Calculated properties

Task: estimate the LAK on r2SCAN geometries result for an O atom (bonded to 2 In, 1 Ga and 1 Zn; to 2 In and 1 Ga without the defect; 3.14 Å from the defect) at an O vacancy (charge +2; the missing O was bonded to 1 Ga and 2 Zn; nearest metals Ga at 2.0 Å, Ga at 3.0 Å, Zn at 3.0 Å, Zn at 3.0 Å and Ga at 3.1 Å) in amorphous InGaZnO4 quenched at 270 K/ps (remark: such values missed their lab check; a learned potential made the glass; includes a lasting rearrangement of the glass).
Answer: oxygen-17 quadrupolar coupling C_Q -2.91 MHz